Q: What does r²SCAN give for the F-F pair (F off-centre on a vacant Ru site) in hexagonal ruthenium metal [P6_3/mmc] (96-site supercell) (remark: this method missed its lab check on indium's pairs in Cu and Ag; may include binding to the vacancy beside F; the two sharing one site, which wasn't tried, may be lower)?
A: The binding energy (of the most stable configuration found, positive if they attract) is 1.528 eV.

Q: What does rev-vdW-DF2//r2SCAN+rVV10 give for the reaction O-SiH(NMe2)2* + O3 → O-SiH(NMe2)(NMeCH2-OOOH)* (oxidant's insertion; following O-H* + SiH(NMe2)3 → O-SiH(NMe2)2* + HNMe2; the grafted Si is bonded to one O of the surface) on α-cristobalite SiO2(101) with 4.9 single Si-OH groups per nm² (1.63 nm² cell) (remark: not checked against measurements; a higher saddle may lie on the way; one determinant describes ozone poorly; the saddle covers only a later part of the step; the saddle covers only part of the step; the saddle may be that of another motion)?
A: The reverse barrier is 0.73 eV.